Gd3 Nb1 O7 in Ama2, No. 40 was studied in hybrid DFT (HSE06), where its theoretical band gap equals 4.34 eV. Within hybrid DFT (HSE06), Al2 As4 Ga1 Tl1 in I-42m, No. 121 is found to have a theoretical band gap of 1.25 eV. Within hybrid DFT (HSE06), Bi1 Li1 S2 in Pnma, No. 62 is found to have a theoretical band gap of 2.26 eV. Au1 Bi1 Pb3 S5 in Cm, No. 8 was studied in hybrid DFT (HSE06), where its theoretical band gap equals 1.27 eV.